Computed values

Compound  Space group  Case  Functional  Remark  Result  experimental value
HfRuPdGa  I-4m2, No. 119  substitutional Zr impurity at the Hf site (ZrHf), on 1 of 8 sublattice sites  r2SCAN  -  density of states N(E) averaged over approximately E_F ± 0.4 eV 0.293 states/eV per atom  -
Ca2O2Cl3  C2/m, No. 12  -  HSE06  doubtful: it includes the strain energy of another functional's geometry  formation energy -1.88 eV atom⁻¹  -
Si  C2/m, No. 12  -  HSE06  -  unit-cell parameter a 10.70 Å; unit-cell edge length b 3.837 Å; length of lattice vector c 6.547 Å; ρ_calc 2.167 g/cc; avg. NN distance r_NN 2.337 Å; lattice parameter β (conventional cell) 106.0 deg  Si (Fd-3m): density 2.33 g/cm³ (bulk)
CaV4O10  Pm, No. 6  substitutional Hf impurity at the vanadium site (Hf(V)) (site 2 of 4), on 1 of 8 sublattice sites  HISS  -  net spin magnetisation per cell 1 Bohr magnetons; largest single-site spin moment (m_max) 0.781 Bohr magnetons  -